Simulation summary

Formula & Symmetry & System & Method & Remark & Specific surface energy [J/m^2] \\
\hline
orthorhombic CaVO3 & Pnma & (100) surface, 10.6 Å film & r2SCAN+D3(BJ) & doubtful: it includes the strain energy of another functional's geometry & 1.22 \\
Ga2 Ti5 Zn1 & I4/mmm & (1 0 0) surface, film thickness 4.0 Å & hybrid DFT (HSE06) & doubtful: it includes the strain energy of another functional's geometry & 1.72 \\
Al2 Ga1 In1 P2 Sb2 & Cm & (0 1 0) surface, film thickness 6.2 Å & PET-OMAD-S (machine-learned potential) & - & 0.55 \\
Br4 Ca1 Li2 & C2/m & (1 1 0) surface, film thickness 8.1 Å & DFT (r2SCAN) & - & 0.25 \\
Co3Ni & P63/mmc & (10-10) surface, 8.5 Å film & DFT (r2SCAN) & doubtful: it includes the strain energy of another functional's geometry & 2.41 \\
SrTiO₃ (strontium titanium oxide) & R3̄ & (101̄1) surface, film thickness 17.8 Å & DFT (PBEsol) & - & 0.70 \\
Ca1 Hg1 I2 & R3̄m & (112̄0) surface, film thickness 19.7 Å & DFT (r2SCAN) & - & 0.21 \\
Pt2 Sc1 Zn1 & I4̄m2 & (1 0 0) surface, film thickness 3.8 Å & hybrid DFT (HSE06) & doubtful: it includes the strain energy of another functional's geometry & 1.40 \\
Cu1 Rh3 Ti2 & P3̄m1 & (101̄0) surface, film thickness 11.1 Å & HISS & doubtful: it includes the strain energy of another functional's geometry & 2.55 \\
Au1 Ni1 Sn2 & Pmmn & (0 1 0) surface, film thickness 9.0 Å & r2SCAN+rVV10 & - & 0.97 \\
Ga1 Nb1 Zr1 & P4/nmm & (1 0 0) surface, film thickness 3.8 Å & SevenNet-l3i5 (machine-learned potential) & - & 1.76 \\
Rb3TaSe2Po2 & Fmm2 & (110) surface, 21.2 Å film & DFT (PBEsol) & - & 0.16 \\
Hg1 S3 Zn2 & P3m1 & (112̄0) surface, film thickness 7.8 Å & DFT (LDA) & - & 0.57 \\
La4 Ni1 Pd1 & P4/mcc & (1 0 1) surface, film thickness 9.5 Å & HSE03 & doubtful: it includes the strain energy of another functional's geometry & 0.74 \\
Al6 Cu2 Ru1 W1 & Amm2 & (0 1 0) surface, film thickness 4.3 Å & SOGGA & doubtful: it includes the strain energy of another functional's geometry & 1.70 \\
Al1 Fe2 W1 & P4/mmm & (1 1 0) surface, film thickness 16.1 Å & DFT (PBEsol) & - & 2.66 \\
TiSnS4 & P21/c & (010) surface, 9.2 Å film & HISS & doubtful: it includes the strain energy of another functional's geometry & -0.41 \\
KLi2As & Pmmn & (010) surface, 9.9 Å film & PET-MAD-S 1.6 (machine-learned potential) & - & 0.46 \\
In3 N1 Sb2 & I4̄m2 & (1 0 0) surface, film thickness 4.2 Å & r2SCAN+D3(BJ)-ATM & - & 0.44 \\
Nb3 Ti1 & Fm3̄m & (1 1 0) surface, film thickness 13.8 Å & DFT (PBEsol) & - & 2.17 \\
ordered GaAs₀.₄Sb₀.₆ & I4̄m2 & (1 0 0) surface, film thickness 4.2 Å & hybrid DFT (HSE06) & - & 0.44 \\
CaAu2GaGe & P4/nmm & (100) surface, 6.4 Å film & DFT (PBEsol) & - & 0.93 \\
Ge3 Ti2 Zn1 & Amm2 & (0 1 0) surface, film thickness 9.1 Å & DFT (LDA) & doubtful: it includes the strain energy of another functional's geometry & 2.17 \\
Zr3Pt2AuAl3 & P-62m & (10-10) surface, 11.8 Å film & r2SCAN+SOC & - & 2.10 \\
Mg4Pt2PdAu & R-3m & (10-10) surface, 5.2 Å film & DFT (r2SCAN) & - & 1.33 \\
Ir1 K2 O4 & C2/m & (0 0 1) surface, film thickness 17.4 Å & r2SCAN+D3(BJ) & doubtful: it includes the strain energy of another functional's geometry & 0.57 \\
Pb3 S2 Se1 & P2₁/m & (1 0 0) surface, film thickness 14.6 Å & WC & doubtful: it includes the strain energy of another functional's geometry & 0.58 \\
CdS (cadmium(II) sulfide) & R3m & (112̄0) surface, film thickness 8.2 Å & DFT (LDA) & doubtful: it includes the strain energy of another functional's geometry & 0.48 \\
Ga5 Ni1 Pd1 Sr1 & Imm2 & (0 1 0) surface, film thickness 14.2 Å & DFT (LDA) & doubtful: it includes the strain energy of another functional's geometry & 1.32 \\
Pt2B & Fddd & (010) surface, 6.4 Å film & hybrid DFT (HSE06) & doubtful: it includes the strain energy of another functional's geometry & 1.56 \\
Ag1 Mo1 Pt2 & P4/mmm & (1 1 0) surface, film thickness 5.9 Å & hybrid DFT (HSE06) & doubtful: it includes the strain energy of another functional's geometry & 2.11 \\
ZrS (zirconium monosulfide) & P4/nmm & (1 0 0) surface, film thickness 16.1 Å & HSE03 & doubtful: it includes the strain energy of another functional's geometry & 1.21 \\